LAK on r2SCAN geometries gives an O atom (bonded to 3 In and 1 Zn; 3.00 Å from the defect) at an O vacancy holding one H (charge -1; as H on metal; the missing O was bonded to 2 In, 1 Ga and 1 Zn; nearest metals Ga at 1.6 Å, In at 2.1 Å, In at 2.2 Å, Zn at 2.9 Å and Zn at 3.0 Å) in a-InGaZnO (In:Ga:Zn = 3:2:1) (remark: such values missed their lab check; a learned potential made the glass; it may ionize in a larger cell; metals trap two of the electrons, and in HSE06 such forms are almost never as stable as charge +1; the sign means little, as η is near 1) a C_Q(¹⁷O) of 2.40 MHz.
CCSD(T)//ωB97X-D3(BJ) gives the gas-phase protolysis SiH2(OCH3)2 + H2 → SiH3OCH3 + CH3OH an enthalpy of reaction at 298 K of 106.4 kJ mol⁻¹.
r2SCAN+rVV10 predicts that MeOH adsorbed on α-cristobalite SiO2(101) with 4.9 Si-H per nm² (not dissociated, surface concentration 0.61E14 cm-2) (remark: not checked against measurements) has a binding energy to the surface (negative if bound) of -0.35 eV.
transition-state theory on RPBE with PBEsol's prefactor predicts that an isolated Mn adatom on W(211) (remark: the same calculation in r2SCAN+rVV10 missed its lab check on barriers) has a hop frequency per pathway in the second easiest direction at 25 °C of 2.9e-09 s⁻¹, a hop frequency per pathway in the second easiest direction at 100 °C of 5.2e-05 s⁻¹, a hop frequency per pathway in the second easiest direction at 250 °C of 3.7 s⁻¹ and a hop frequency per pathway in the second easiest direction at 400 °C of 1800 s⁻¹.